We ran the study of adsorption in BEEF-vdW (on RPBE's structures) on the (130) surface plane of V4SiC2 in Cmcm and found that its BEEF-vdW ensemble standard deviation of the CO adsorption energy is 0.17 eV.
We ran DFT (r2SCAN) on the (211) surface plane of Ti2Er2O7 pyrochlore and found that its non-dissociative H2 adsorption energy with the r2SCAN functional is -0.36 eV.